germanium vacancy (V_Ge) in the vicinity of the Ge(001)-HfO₂ interface, 0.5 Å into the Ge from interface 1, the upper (001) face of Ge against HfO2, at a site bonded to 2 Ge + 2 O / HSE06 hybrid DFT (remark: one site in one model; one charge is only metastable; includes a wider rearrangement of the stack; not converged with the cell's size; this method missed its lab check; includes rebonding) / vertical level above valence band of Ge (charge -3 to -2) 0.64 eV / relaxation energy after the vertical transition (charge -3 to -2) 0.21 eV / mass-weighted displacement ΔQ between the charge states (-2/-3) 10.7 amu^½ Å